Computed values

* Ag2SbPS6 (Cm): DFT (PBEsol) (remark: doubtful: the cell and its end members may not have kept one structure) enthalpy of mixing ΔH_mix from the C2/m end members AgPS3 and AgSbS3 3.344 meV per atom